Computed values

## BaSr2Te2S (C2/c)
GGA-PBEsol results
v$_{L}$ (polycrystal): 3.780 km s⁻¹
transverse acoustic velocity v$_{T}$ in polycrystalline form: 2.179 km s⁻¹
Debye temperature derived from elastic moduli: 220.7 K